Simulation summary

As diffusion along the Σ5(210)[001] STGB in fcc Cu by r²SCAN (remark: this method missed its lab check) => segregation energy from the energetically most favorable site in bulk copper (negative if exothermic) -0.70 eV